Computed values

| crystal | space group | case | theory | remark | result |
|---|---|---|---|---|---|
| SmPtSi3 | I4mm | - | SevenNet-l3i5 (machine-learned potential) | - | cell volume per atom 17.9 Å^3/atom |
| Hf₃ZrN₄ | C2/m | -1.5% uniaxial strain along [010] | r2SCAN meta-GGA | - | lattice parameter a 10.69 angstrom; cell length b 3.153 angstrom; c-axis length 5.577 angstrom; calculated density 12.26 g/cc; nearest-neighbor distance averaged over all atoms 2.242 angstrom; shortest bond length from N to its first coordination sphere 2.222 angstrom |
| EuAl4 | I4/mmm | - | rev-vdW-DF2+U | doubtful | spin polarization P close to the Fermi level 8.49 % |
| AlGa3O6 | Cm | -1% biaxial strain in the (010) plane | DFT (PBEsol) | - | electron effective mass 0.28 mₑ |
| Co₄B₃ | C2/c | -3% uniaxial strain along [010] | DFT (PBEsol) | - | d_max from B to its first coordination shell 2.311 angstrom; average strain perpendicular to the loading direction 0.986 % |
| WTiSe₄ | P-6m2 | - | rev-vdW-DF2 | doubtful | average DOS within approximately ±0.2 eV of the Fermi level 0.222 states/eV per atom |
| WMoO₆ | P4mm | - | DFT (PBE) | doubtful: the gap is so narrow that the bands may be inverted | electron effective mass 0.23 mₑ |
| Mo₃ReS₅Se₃ | Pm | -1% uniaxial strain along [010] | PBE+D3(BJ) | - | lattice parameter a 5.532 angstrom; cell length b 3.158 angstrom; c-axis length 12.36 angstrom; calculated density 6.700 g/cc; nearest-neighbor distance averaged over all atoms 2.422 angstrom; shortest bond length from Re to its first coordination sphere 2.368 angstrom |
| Si₄GeSn₃ | P2 | +1.5% shear strain between [001] and [010] | TPSS | - | average DOS within approximately ±0.2 eV of the Fermi level 0.030 states/eV per atom; E(ε) − E(0) 0.828 meV atom⁻¹; stress in shear 0.686 GPa |
| MoSe2 | - | sheet | DFT-LDA | - | IP 5.40 eV |
| Ca₃PbF₈ | Cmmm | - | PBE+D3(BJ) | - | computed Eg^dir 5.135 eV |
| InGaN₂ | P6₃mc | at 2 GPa | DFT (PBEsol) | doubtful: the gap is so narrow that the bands may be inverted | electron effective mass 0.08 mₑ |